[r2SCAN with semicore states] amorphous phase of In-Ga-Zn-O with 1:4:1 cation stoichiometry, 48 Ga atoms, defect-free, quenched sample 7 (remark: such values missed their lab check; a learned potential made the glass): mean absolute ⁷¹Ga quadrupolar coupling constant C_Q over all sites = 18.7 MHz, mean abs(C_Q) of ⁷¹Ga (27 sites, Ga–O CN = 4) = 19.8 MHz, mean abs(C_Q) of ⁷¹Ga (18 sites, Ga–O CN = 5) = 18.0 MHz, mean abs(C_Q) of ⁷¹Ga (3 sites, Ga–O CN = 6) = 14.0 MHz